ωB97M-V//ωB97X-D3(BJ) predicts that the gas-phase dissociative electron attachment e⁻ + InMe(CF3) → In(CF3) + CH3⁻ (remark: not checked against measurements) has a thermodynamic energy threshold E_thr at 0 K of 0.92 eV.
B3LYP-D4/C-PCM predicts that the aqueous cleavage of the Hf-O bond of Hf(OH)3-OTi(OH)3 (a cluster model of doped or mixed HfO2) by H2O2 (keeping its O-O bond) (with 3 extra explicit water molecules and 1 M etchant, route where the new group first attaches to the metal) (remark: this method missed its lab check; the metal has fewer neighbors than in many solids, so may react far more easily than its film; the metal may hold too few waters; ωB97M-V's barriers on metals are below measured ones; forms with a further bridge, which can be much lower, were left out) has a free energy rise between the two structures that determine the ωB97M-V barrier (25 °C) of 62.4 kJ mol⁻¹.